DFT results

At the HSE06 hybrid DFT level, interstitial H near the interface of SiO2 on relaxed Si0.25Ge0.75(001) (in a-SiO2, 1.0 Å from interface 2, nearest neighbours 1 Ge + 1 Si (q = +1) and 1 Si (q = -1)) (remark: one site in one model; shallow levels aren't counted; its depth differs with its charge) shows a lowest-energy charge state with the Fermi level at the Si0.25Ge0.75 valence band edge of 1 e and a charge state with the lowest formation energy for EF at the CBM of Si0.25Ge0.75 of -1 e.